- Mo-site Ag at the symmetric tilt grain boundary with (112) boundary plane and [1-10] tilt axis in C11b MoSi2, solute coverage of one atom per 0.82 nm²: RPBE (remark: not checked against measurements) segregation energy at the most stable site, relative to a substitutional site in bulk MoSi2 (negative = favorable segregation) -0.86 eV